Computed values

Calculations on the C_{O}–Zr_{Hf} complex in monoclinic HfO2 [#14] (charge +1, spin 1/2, on the O site with 3 Hf at a mean 2.08 Å, about C1 symmetry, nucleus: Hf with 6 O at 2.07 to 2.25 Å and 1 C at 2.21 Å, 2.21 Å from the atom with the most spin) with PBEsol on HSE06 geometries (remark: the isotropic part lacks core polarization) yield an isotropic component of the ¹⁷⁷Hf hyperfine tensor of -9.27 MHz and a ¹⁷⁷Hf anisotropic hyperfine parameter b (A∥ = a + 2b) of 1.76 MHz.